Crystal & Symmetry & System & Theory & Remark & Result \\
\hline
In$_{2}$O$_{3}$(111) (bixbyite, hydroxylated, bridging OH: 3.4 nm⁻²) & - & N atom (in C8H24N4Ta; bonded to 2 C and Ta, and to In of the surface) of the adsorbed product of the step O-H* + Ta(NMe2)5 → O-Ta(NMe2)4* + HNMe2, coverage 0.56 × 10¹⁴ cm⁻² & r2SCAN on r2SCAN+rVV10 geometries & the product may have lower forms & Bader charge of N (ground state) -1.24 e; Bader charge of N (with the core hole, counting its charge) -1.19 e; adsorbate's gain of Bader electrons with the core hole (which overstates the charge transfer) 0.24 \\
Ta$_{2}$AlC & P6$_{3}$/mmc & nitrogen interstitial migration, highest-energy transition state of (001) in-plane migration, N with 2 Al and 1 Ta neighbors & r2SCAN meta-GGA & - & Bader charge of N -2.07 e; Bader volume of N 13.6 Å³ \\
($\bar{1}$11)-oriented monoclinic HfO$_{2}$ after surface hydroxylation (2.3 × 10¹⁴ terminal and 2.3 × 10¹⁴ bridging OH groups/cm²) & - & N atom (in C4H13N2OZr; bonded to 2 C and Zr, and to Hf of the surface; one of 2 alike) of the adsorbed product of the step O-Zr(NMe2)3* + H2O → O-Zr(NMe2)2(OH)* + HNMe2 (earlier: Zr(NMe2)4 binds at O-H and loses NMe2 as HNMe2), coverage 0.76 × 10¹⁴ cm⁻² & r2SCAN on r2SCAN+rVV10 geometries & the product may have lower forms & Bader charge of N (ground state) -1.30 e; Bader charge of N (with the core hole, counting its charge) -1.21 e; adsorbate's gain of Bader electrons with the core hole (which overstates the charge transfer) 0.24; range of the initial-state N 1s shifts over the like atoms (highest less lowest) 0.13 eV \\
wurtzite GaN & P63mc & Cd on Ga's site next to a vacancy of N, charge +2 & r2SCAN meta-GGA & - & Bader charge of N (mean over 3 atoms 2.6 Å from the defect's centre) -1.55 e; Bader charge of Ga (mean over 2 atoms 2.8 Å from the defect's centre) 1.47 e; Bader charge of Ga (one atom 2.9 Å from the defect's centre) 1.50 e; Bader charge of N (one atom 3.3 Å from the defect's centre) -1.58 e; Bader charge of N (mean over 2 atoms 3.4 Å from the defect's centre) -1.58 e; Bader charge of N (mean over 2 atoms 3.8 Å from the defect's centre) -1.60 e \\
NH-terminated TiN(111) (1 ML of NH on the sites of the next N layer) & - & surface N atom (bonded to 3 Ti, and to Zr of the adsorbate; level with the adsorbate-free surface's top heavy atom) beside the adsorbed product of the step N-H* + ZrCl4 → N-ZrCl3* + HCl, coverage 1.08 × 10¹⁴ cm⁻² & r2SCAN on r2SCAN+rVV10 geometries & an idealized termination; the product may have lower forms & Bader charge of N (ground state) -1.55 e; Bader charge of N (with the core hole, counting its charge) -1.35 e \\
β-Si$_{3}$N$_{4}$(0001) (6.0 NH$_{2}$/nm², 6.0 NH/nm²) & - & surface N atom (bonded to 3 H and Si; donating an H bond to N, donating 2 H bonds to O; level with the adsorbate-free surface's top heavy atom) beside reacted trifluoroacetylacetone (enol) (split into C5H4F3O2 (with no bond to the surface) and H (on N)), coverage 0.67 × 10¹⁴ cm⁻² & r2SCAN on r2SCAN+rVV10 geometries & other products may be lower & Bader charge of N (ground state) -1.58 e; Bader charge of N (with the core hole, counting its charge) -1.50 e \\
(010)-oriented monoclinic HfO$_{2}$ between two (001)-oriented TiN electrodes with O added at an areal density of 7.5 nm⁻² & - & N atom (bonded to 1 C at 1.42 Å and 4 Ti at 2.16 to 2.22 Å; bonded to the added C; in the electrode's outer plane) at C on O's site (1.0 Å outside the electrode's outer plane) in a stack & r2SCAN meta-GGA & one small model of the interface; includes a wider rearrangement of the stack; atoms move off their sites & Bader charge of N (ground state) -1.55 e \\
excess nitrogen atom in a-TiN & - & single periodic cell, energetically preferred site, surrounded by Ti at 1.97, 2.01, 2.06, 2.18, 2.37 Å & r2SCAN meta-GGA & a most stable site has a host atom moved to another place, and a lower one may have been missed; a learned potential made the glass & Bader charge of N -1.77 e; rough partial volume of N 6.7 Å³; largest displacement of a host atom (one of N) 2.01 Å \\
clean Si-Co-Si trilayer-terminated CoSi$_{2}$(111) & - & N atom (bonded to 2 C and Al, and to Si of the surface; one of 2 alike) of intact adsorbed Al(NMe2)3, coverage 0.91 × 10¹⁴ cm⁻² & r2SCAN on r2SCAN+rVV10 geometries & - & Bader charge of N (ground state) -1.60 e; Bader charge of N (with the core hole, counting its charge) -1.37 e; adsorbate's gain of Bader electrons with the core hole (which overstates the charge transfer) 0.43 \\
clean Cu$_{2}$O(111) & - & N atom (bonded to 2 C and Hf) of intact adsorbed HfCp(NMe2)3, coverage 0.81 × 10¹⁴ cm⁻² & r2SCAN on r2SCAN+rVV10 geometries & another termination may be more stable; the surface is metastable, as it has a lower form; partly dissociated, with a bond stretched by over 18% & Bader charge of N (ground state) -1.27 e; Bader charge of N (with the core hole, counting its charge) -1.20 e; adsorbate's gain of Bader electrons with the core hole (which overstates the charge transfer) 0.24 \\
bare Cu(100) & - & N atom (in C6H18N3Ti; bonded to 2 C and Ti, and to Cu of the surface) of the adsorbed product of the step Ti(NMe2)4 → Ti(NMe2)3* + NMe2*, coverage 0.99 per nm² & r2SCAN on r2SCAN+rVV10 geometries & the product may have lower forms & Bader charge of N (ground state) -1.22 e; Bader charge of N (with the core hole, counting its charge) -1.19 e; adsorbate's gain of Bader electrons with the core hole (which overstates the charge transfer) 0.69 \\
hydroxylated (0001) surface of α-Al$_{2}$O$_{3}$ with a bridging OH density of 15.3 nm⁻² & - & N atom (in C4H12N2Sb; bonded to 2 C and Sb; accepting an H bond from O; one of 2 alike) of the adsorbed product of the step O-H* + Sb(NMe2)3 → O-Sb(NMe2)2* + HNMe2, coverage 0.73 × 10¹⁴ cm⁻² & r2SCAN on r2SCAN+rVV10 geometries & the product may have lower forms; less sure, as electrons probably drifted into a level that the hole pulls down & Bader charge of N (with the core hole, counting its charge) -1.20 e; adsorbate's gain of Bader electrons with the core hole (which overstates the charge transfer) 0.18 \\
orthorhombic Hf$_{0.5}$Zr$_{0.5}$O$_{2}$ capacitor with TiN(111) electrodes & - & N atom (bonded to 2 Ti at 2.10 to 2.16 Å and 3 Zr at 2.16 to 2.26 Å; 2.4 Å from the defect's centre; 1.3 Å outside the electrode's outer plane that the polarization points towards) at a Ti vacancy (in the electrode's outer plane that the polarization points towards) in a stack & r2SCAN meta-GGA & one small model of the interface; atoms move off their sites; the stack's own moments are left out & Bader charge of N (ground state) -1.83 e \\
Ti2AlN & P63/mmc & MAX-phase structure & r2SCAN meta-GGA & - & Bader charge of N (on the site beside 6 Ti) -1.87 e; Bader charge of Ti (on the site beside 3 N) 1.33 e; Bader charge of Al (on the site beside 6 Ti and 6 Al) -0.80 e \\
excess nitrogen atom in a-Ru$_{37}$Ta$_{37}$N$_{26}$ & - & in one cell, at the highest saddle of the easiest endless path, with nearby atoms Ta 2.00, Ru 2.08, Ru 2.08, Ta 2.32, Ta 2.35 Å away & r2SCAN meta-GGA & a learned potential made the glass & Bader charge of N -1.30 e; rough partial volume of N 6.0 Å³; largest displacement of a host atom (one of Ru) 0.54 Å \\
bare Ir(111) & - & N atom (in C4H12N2Si; bonded to 2 C and Si) of reacted SiH2(NMe2)2 (split into C4H12N2Si (on Ir) and 2 × H (on Ir)), coverage 0.98 per nm² & r2SCAN on r2SCAN+rVV10 geometries & other products may be lower & Bader charge of N (ground state) -1.55 e; Bader charge of N (with the core hole, counting its charge) -1.33 e; adsorbate's gain of Bader electrons with the core hole (which overstates the charge transfer) 0.70 \\